{"compound": "La2CrRu3P4", "space_group": "P-4m2", "method": "LDA", "remark": "doubtful", "density of electronic states g(E) within roughly 0.2 eV on either side of the Fermi level [states/eV per atom]": 0.708}
{"compound": "Ag₂NiGeSe₄", "space_group": "I4̄", "system": "spin polarisation off", "method": "HSE06", "cell volume per atom [Å³/atom]": 23.7}